CuAu-ordered InAlAs2 [P-4m2] by r²SCAN -> modulus of rigidity (G) 36 GPa, elastic modulus 91 GPa